Formula & System & Theory & Remark & Core-level shift (CLS) of Si 2p from its mean binding energy at interior sites of the silicon layer [eV] \\
\hline
(001)Si/SiO2 structure & Si atom (bonded to 4 O at 1.61 to 1.63 Å; 5.3 Å into the amorphous SiO2 from the interface) in a stack & HSE06 ΔSCF & atoms' shifts narrowly missed their lab check; one small model of the interface; the frozen core made Si's shifts 12% too large in test molecules; includes this model's interface dipole & 4.14 \\